Fe2 Mn1 Ni6 Pd3 (space group #25) by optB88-vdW => density of states within about 0.4 eV of the Fermi level 0.858 states/eV per atom, spin polarisation near the Fermi level -42.93 %, largest spin moment on one atom 3.465 μB
AlGa5P6 (space group Cm) by revPBE (remark: doubtful: it includes the strain energy of another functional's geometry) => formation energy -0.4 eV/atom
Ca1 Cd4 Sb4 Zr1 (space group #10) by PET-OMAD-S (machine-learned potential) (remark: doubtful: it relaxed to a cell whose proportions differ from the given one's by over 8%) => lowest optical phonon at the zone centre (negative if imaginary) -29.12 cm⁻¹
Ba2 La1 O6 Ta1 (space group #148) by GGA-PBE => lowest optical phonon at the zone centre (negative if imaginary) 31.60 cm⁻¹
Cd8Se5Te3 (space group P3m1), -3% biaxial strain in the (0001) plane, other dimensions held by GGA-PBE => calculated smallest direct gap 0.240 eV
γ-In<sub>2</sub>Se<sub>3</sub> (space group #169) by PET-OMat-S (machine-learned potential) => formation energy -0.5 eV/atom; vs lab value: In2Se3 (hexagonal): formation enthalpy = -326 kJ/mol
Hg1 N1 P1 Si1 (space group #156), -1.5% uniaxial strain along [11-20] by rSCAN => calculated smallest direct gap 0.282 eV
low cristobalite (SiO<sub>2</sub>), -1% uniaxial strain along [001] by non-SCC DFTB (tight binding) => energy relative to the unstrained cell 0.155 meV/atom, uniaxial stress, positive in tension -0.368 GPa
1T-TaS<sub>2</sub> by LDA => lowest optical phonon at the zone centre (negative if imaginary) 231.6 cm⁻¹
fluorite-type SrCl2 (space group Fm-3m) by r2SCAN+D3(BJ)-ATM => static dielectric constant 7; vs lab value: static permittivity = 9.19 (298 K)
Nb1 S1 Te1, sheet by GGA-PBE => mean distance to the nearest neighbour 2.593 Å, height between the outermost atoms 3.363 Å, lattice constant a 3.534 Å, mean distance from the Nb site to its 6 nearest neighbours 2.653 Å
Ge1 Hf1 Si1 Ti1 (space group #47) by GGA-PBEsol => formation energy -0.5 eV/atom
As2 In5 P1 Sb2 (space group #44) by GGA-PBEsol (remark: doubtful: it includes the strain energy of another functional's geometry) => formation energy -0.1 eV/atom
Cl2 Mn1 (space group #12) by LDA => volume 20 Å³/atom
As1 Cd1 Ge1 N1 (space group #156) by PET-OMat-S (machine-learned potential) => volume 20 Å³/atom
Ca1 Cd1 H2 Sn1 (space group #156) by GGA-PBEsol => volume 17 Å³/atom
Ge1 O4 Sn1 (space group #65), +0.75% shear strain between [010] and [001] by GGA-PBE (remark: without LO-TO splitting) => highest zone-center phonon frequency 744 cm-1
Al5 In1 N6 (space group #156) by TPSS => volume 11 Å³/atom
Al2 Ga1 In5 N8 (space group #8), -3.6% biaxial strain in the (001) plane by GGA-PBEsol => calculated band gap 0.5 eV
Ba2ZrPbO6 (space group Fm-3m) by optB88-vdW (remark: doubtful: it includes the strain energy of another functional's geometry) => formation energy -2.9 eV/atom
N4 Nb2 Ta1 Zr1 (space group #187), -1.5% uniaxial strain along [0001] by r²SCAN => lattice constant a 3.017 Å, lattice constant c 11.01 Å, density 9.830 g/cm³, mean distance to the nearest neighbour 2.201 Å, shortest distance from Ta to its first shell of neighbours 2.208 Å, longest distance from Ta to its first shell of neighbours 2.208 Å
Ge4 Se1 Te3 (space group #221) by r²SCAN => calculated band gap 0.0 eV
Ge1 Si5 Sn2 (space group #111) by LDA (remark: doubtful) => mean electron effective mass 0.13 m_e
Hf2 S8 Sn1 Ti1, sheet, +0.8% biaxial strain in its plane by GGA-PBEsol => ionization energy 6.3 eV